DFT results

When Nb₄InGaC₂ in P6̄m2 is calculated with PET-MAD-S 1.6 (machine-learned potential), the energy of formation is -0.59 eV/atom.
We ran r2SCAN meta-GGA on Lu₆NiIn₂ in P6̄2m and found that its energy of formation is -0.39 eV/atom.
We ran DFT-LDA on Na₂TlCl₅ in I4mm and found that its energy of formation is -1.39 eV/atom.
When BiS₂ in C2/m is calculated with PET-MAD-S 1.6+D3(BJ) (machine-learned potential), the energy of formation is -0.45 eV/atom.
We ran r²SCAN+SOC on Y₂Pt₃PdZn₂ in P3m1 and found that its energy of formation is -0.98 eV/atom.
When Pb₂SnHg₂Te₅ in R3m is calculated with SevenNet-l3i5 (machine-learned potential), the energy of formation is -0.23 eV/atom.
When Pt₂AgSn₄ in R3̄m is calculated with PET-MAD-S 1.6 (machine-learned potential), the energy of formation is -0.38 eV/atom.
We ran vdW-DF-cx on Rb₂Si₃Te₅ in C2/m and found that its energy of formation is -0.34 eV/atom.
When Sc₅Co in C2/m is calculated with PET-OMat-S (machine-learned potential), the energy of formation is -0.10 eV/atom.
We ran DFT (PBEsol) on MnAu₆Li in C2/m and found that its energy of formation is -0.20 eV/atom.
When BeSiSb₂ in Aem2 is calculated with TM, the energy of formation is 0.15 eV/atom.
When Co₄SiGe in Pmc2₁ is calculated with PET-OMat-S (machine-learned potential), the energy of formation is -0.30 eV/atom.
We ran SevenNet-l3i5 (machine-learned potential) on Mg₂STe in Cm and found that its energy of formation is -1.09 eV/atom.
When TaNb7N4 in P3m1 is calculated with HSE06 hybrid DFT, the energy of formation is -0.92 eV/atom.
When CoCu₃Ni₄ in P4/mmm is calculated with DFT (PBEsol), the energy of formation is 0.03 eV/atom.
We ran HSE06 hybrid DFT on Sr₂Pd₂TeSeO₁₂ in C2 and found that its energy of formation is -1.27 eV/atom.
We ran r²SCAN+rVV10 on SnPtSe4 in C2/m and found that its energy of formation is -0.47 eV/atom.
We ran r2SCAN meta-GGA on Na₃OsS₄ in I4/mmm and found that its energy of formation is -0.56 eV/atom.
When HfZrTaS₆ in P3m1 is calculated with rev-vdW-DF2, the energy of formation is -1.51 eV/atom.
When Rh₂CoGe in I4/mmm is calculated with vdW-DF2, the energy of formation is -0.10 eV/atom.
When C₁₃H₁₀N₄Te₅ in C2 is calculated with HSE06+D3(BJ) (remark: doubtful: it includes the strain energy of another functional's geometry), the energy of formation is 0.19 eV/atom.
When TaWMo₂S₈ in P3m1 is calculated with r²SCAN+D3(BJ), the energy of formation is -1.09 eV/atom.
We ran vdW-DF2 on Sc2Pd6B in Fm-3m (remark: doubtful: it includes the strain energy of another functional's geometry) and found that its energy of formation is -0.67 eV/atom.
When Rb₂MgF₂I₂ in I4/mmm is calculated with DFT (PBEsol), the energy of formation is -2.21 eV/atom.